Computed values

formula, space group, theory, disagreement between the RPA's formation energy and the functional's [eV per atom]
V2RuB2, P4/mbm, derived from VASP (r2SCAN) and from the RPA on formation and cohesion (on r2SCAN's orbitals), 0.06
TiN, -, derived from our DFT code (r2SCAN) and from the RPA on formation and cohesion (on r2SCAN's orbitals), 0.183
orthorhombic BiTaO4, -, derived from our DFT code (r2SCAN) and from the RPA on formation and cohesion (on r2SCAN's orbitals), 0.037
orthorhombic Mg2Cu, Fddd, derived from VASP (r2SCAN) and from the RPA on formation and cohesion (on r2SCAN's orbitals), 0.00
Li6MgGa2, R-3m, derived from VASP (r2SCAN) and from the RPA on formation and cohesion (on r2SCAN's orbitals), 0.012
V2FeSi, Ama2, derived from our DFT code (r2SCAN) and from the RPA on formation and cohesion (on r2SCAN's orbitals), 0.035
Ta3V7Si6, P-62m, derived from our DFT code (r2SCAN) and from the RPA on formation and cohesion (on r2SCAN's orbitals), 0.086
hexagonal CaNi4In6, P-6m2, derived from VASP (r2SCAN) and from the RPA on formation and cohesion (on r2SCAN's orbitals), 0.023